DFT results

PdTe2Se4 (space group Cmmm) by r2SCAN+rVV10 → bulk modulus 47 GPa
K₂OsCl₄F₂ (space group I4/mmm) by r2SCAN+rVV10 → absolute value of the spin moment μ_S at the Os site (SOC included) 0.91 μB
RbCuTiTe₂Se (space group P2₁/m) by r2SCAN+rVV10 → distance between the nearest copper and tellurium atoms 2.58 Å, distance between the nearest titanium and selenium atoms 2.58 Å, distance between the nearest rubidium and selenium atoms 3.38 Å
Mg₃HfZr (space group P6₃mc) by DFT-r2SCAN → Drude plasma energy ħΩ_p 3.64 eV, RMS Fermi velocity 4.26 ×10⁵ m/s, λ × ρ_0 17.2 ×10⁻¹⁶ Ω m², ω_p,min 2.54 eV, largest intraband plasma frequency 4.08 eV, product of bulk resistivity and mean free path (ρ_0λ) along the optimal axis 13.9 ×10⁻¹⁶ Ω m²
LaMg₂Pt₄Al (space group R3̄m) by DFT-r2SCAN → Fermi-level density of states g(E_F) in the presence of SOC 0.49 per eV per atom, atomisation energy per atom including spin-orbit effects 4.90 eV/atom
SrRuGa2 (space group R-3m) by DFT-r2SCAN → magnitude of the Ru quadrupole coupling constant 26.5 MHz, highest-frequency Ru NQR line 7.96 MHz, principal component of the electric field gradient at the gallium site 9.36 ×10²¹ V/m², asymmetry parameter of the electric field gradient at Ga 0.00, magnitude of the Ga quadrupole coupling constant 38.7 MHz, highest-frequency Ga NQR line 19.4 MHz
Sr₃MgSi₂O₈ (tristrontium magnesium disilicate) (space group P3̄m1) by DFT-r2SCAN → hole effective mass in the ab plane 5.7 mₑ, m*_h,∥c 2.5 mₑ
SnSb₆Te₁₀ (space group R3̄m) by r2SCAN+rVV10 → bulk modulus divided by modulus of rigidity 1.54, longitudinal speed of sound 3.10 km/s, transverse acoustic velocity 1.83 km/s, average sound velocity 2.03 km/s, Θ_D 189 K, minimum lattice thermal conductivity 0.37 W m⁻¹ K⁻¹
Y₄IrSe₂S (space group Imma) by DFT-r2SCAN → cell volume per atom 24 Å^3/atom
Mg₂AgAu₄Al (space group R3̄m) by DFT-r2SCAN → electron occupation of the 4d subshell per silver atom 9.9, band center ε_4d − E_F of occupied Ag states -4.87 eV, electron occupation of the 5d subshell per gold atom 9.8, band center ε_5d − E_F of occupied Au states -5.18 eV, electron occupation of the 3p subshell per aluminum atom 2.9, band center ε_3p − E_F of occupied Al states -4.20 eV
Tl3Bi2SbSe6 (space group C2/m) by DFT-HSE06 → computed smallest valence-to-conduction band separation at the same k-point 0.30 eV, computed band-gap energy (incl. SOC) 0.18 eV, computed minimum direct band gap with spin-orbit coupling 0.18 eV
KUBr₆ (space group Cc) by r2SCAN+rVV10 → largest sphere-integrated spin magnetisation 1.20 μB, ΔE (lowest non-altermagnetic order minus lowest altermagnetic order) -0.3 meV per magnetic atom
C₁₈H₁₆BrNO₄ (space group P2₁) by DFT-HSE06 → computed smallest valence-to-conduction band separation at the same k-point 4.56 eV, computed band-gap energy (incl. SOC) 4.55 eV
CePt2Zn (space group P63/mmc) by DFT-r2SCAN → Drude plasma energy ħΩ_p 3.11 eV, RMS Fermi velocity 2.20 ×10⁵ m/s, λ × ρ_0 15.8 ×10⁻¹⁶ Ω m², ω_p,min 2.50 eV, largest intraband plasma frequency 3.37 eV, product of bulk resistivity and mean free path (ρ_0λ) along the optimal axis 13.5 ×10⁻¹⁶ Ω m²
Ag₁₂InAl₃ (space group P4/mmm) by DFT-r2SCAN → cell volume per atom 17 Å^3/atom
Ti₂RhGa (space group Cmmm) by DFT-r2SCAN → average Bader volume per Ti atom 10.7 Å^3, average Bader volume per Rh atom 21.1 Å^3, average Bader volume per Ga atom 17.9 Å^3
Y₃Rh₉GeB₂ (space group P3̄m1) by DFT-r2SCAN → saturation magnetization 0.070 T, Fermi-level spin polarization -40 %
Pb₂NpTeO₈ (space group P2₁/c) by DFT-r2SCAN → electron occupation of the 2p subshell per oxygen atom 4.7, occupied O 2p band centre relative to the VBM -2.74 eV
MgPoO₃ (space group Pnma) by r2SCAN shifted to the HSE06 gap → index of refraction for a-polarized light (589 nm) 2.31, n (E ∥ b, λ = 589 nm) 2.41, index of refraction for c-polarized light (589 nm) 2.38
Sr₂BiIn₃O₈ (space group R3m) by DFT-r2SCAN → rate of change of the band gap with pressure 33.0 meV/GPa, computed change in band gap per unit volumetric strain -3.23 eV, computed volume deformation potential of the minimum direct band gap -3.37 eV, modulus of hydrostatic compression 97.8 GPa
Ni₁₂Ge₃Sb (space group P4/mmm) by DFT-r2SCAN → computed band-gap energy (incl. SOC) 0.00 eV
Sr₈As₅Br (space group I4̄) by r2SCAN+rVV10 → formation energy -1.5 eV/atom
Tl₂In₂TeSe₃ (space group Fmm2) by r2SCAN+rVV10 → ΔE_hull 11 meV atom⁻¹, cohesive energy 3.18 eV/atom, density ρ 7.13 g/cc, formation energy with SOC -0.569 eV/atom
Rb2MgPaSe4 (space group P2/m) by r2SCAN+rVV10 → distance between the nearest magnesium and selenium atoms 2.83 Å, distance between the nearest protactinium and selenium atoms 2.84 Å, distance between the nearest rubidium and selenium atoms 3.37 Å